Calculated properties

When a neutral native Si interstitial in AlB2-type ThSi2 (24-atom simulation cell) is calculated with DFT-r2SCAN, the DOS near EF (about ±0.4 eV) is 0.556 states/eV per atom.
We ran DFT-HSE06 on a neutral La antisite on the Cu site in CuLa3 in Imm2, No. 44 (supercell of 36 atoms, under lanthanum-rich conditions) (remark: doubtful: it includes the strain energy of another functional's geometry) and found that its defect formation enthalpy ΔHf is 1.22 eV.
When AlGd3O in C222, No. 21 is calculated with DFT-HSE06, the largest on-site spin moment is 7.096 Bohr magnetons.
We ran DFT-PBEsol on the (100) surface plane of CoCuCsS2 in I-4m2, No. 119 (film thickness 7.7 Å) and found that its mean distance to the closest neighbouring atom is 2.455 angstrom, its distance between the top and bottom atomic planes of the slab is 6.314 angstrom and its closest atom–atom distance is 2.098 angstrom.
We ran DFT (LDA) on the (100) surface plane of TlCs2Cl5 in I4mm, No. 107 (film thickness 19.3 Å) and found that its electron affinity is 4.78 eV.
When Zn3Cd2S4Se in I-4m2, No. 119 is calculated with Stillinger-Weber (force field), the bulk modulus is 74 GPa.
We ran DFT-PBEsol on the (101) surface of CaNi2Cu4 in I4/mmm (11.3 Å film) and found that its vacuum work function is 4.64 eV.
We ran DFT-HSE06 on a Pb-for-Sn substitution in kesterite-type SnCu2MgSe4 (sublattice concentration 1/4) (remark: doubtful) and found that its calculated maximum bandgap in the neighbourhood of the Fermi energy is 0.708 eV.